{"compound": "Cu2Ba4O3Se3", "space_group": "Cm", "method": "PBE", "enthalpy of formation [eV atom⁻¹]": -1.57}